Computed values

Q: What does MACE-MPA-0 (machine-learned potential) give for antimony incorporated on the sulfur sublattice (Sb_S) (site 2 of 5) in CdZn7S5Se3 in P3m1 (1-in-15 replacement)?
A: The energy of substitution is 2.14 eV.

Task: estimate the WC result for iron incorporated on the copper sublattice (Fe_Cu) (site 1 of 3) in Ca3Cu4 in R-3 (1-in-16 replacement) (remark: doubtful: it includes the strain energy of another functional's geometry).
Answer: energy of substitution 1.44 eV

Q: What does HSE06 hybrid DFT give for bismuth incorporated on the tellurium sublattice (Bi_Te) (site 6 of 6) in Be2HgZn3Te6 in Cm (1-in-18 replacement)?
A: The energy of substitution is 2.29 eV.

Task: estimate the HSE06 hybrid DFT result for Mo substituting for Fe in Nb2V3Fe in R-3m (1 in 4) (remark: doubtful: it includes the strain energy of another functional's geometry).
Answer: energy of substitution -1.35 eV

Task: estimate the HSE06 hybrid DFT result for hafnium incorporated on the zirconium sublattice (Hf_Zr) in ZrTiPd2Cu2In2 in P-4m2 (1-in-4 replacement).
Answer: energy of substitution 0.21 eV

Task: estimate the SCAN+rVV10 result for gallium incorporated on the cobalt sublattice (Ga_Co) in CoPtF6 in R-3 (1-in-4 replacement) (remark: doubtful: it includes the strain energy of another functional's geometry).
Answer: energy of substitution -0.78 eV

Task: estimate the HSE06 hybrid DFT result for palladium incorporated on the platinum sublattice (Pd_Pt) in Pt2Ag in I4/mmm (1-in-18 replacement).
Answer: energy of substitution -0.17 eV

Q: What does SCAN+rVV10 give for tungsten incorporated on the molybdenum sublattice (W_Mo) (site 1 of 2) in LiAlMo2O8 in P-1 (1-in-8 replacement) (remark: doubtful: it includes the strain energy of another functional's geometry)?
A: The energy of substitution is -0.38 eV.

Task: estimate the DFT (PBEsol) result for palladium incorporated on the rhodium sublattice (Pd_Rh) in NbRhPtCu in I-4m2 (1-in-8 replacement).
Answer: energy of substitution 0.12 eV

Task: estimate the r2SCAN meta-GGA result for Pt substituting for Ti (site 1 of 2) in Ti2Si2MoC5 in P3m1 (1 in 8).
Answer: energy of substitution 2.42 eV

Q: What does HSE06 hybrid DFT give for Pb substituting for Lu in LiLuC2O6 in R-3 (1 in 4) (remark: doubtful: it includes the strain energy of another functional's geometry)?
A: The energy of substitution is 8.06 eV.

Q: What does r2SCAN+SOC give for cadmium incorporated on the aluminum sublattice (Cd_Al) in BaCuZnAl in R3m (1-in-8 replacement) (remark: doubtful: it includes the strain energy of another functional's geometry)?
A: The energy of substitution is 0.39 eV.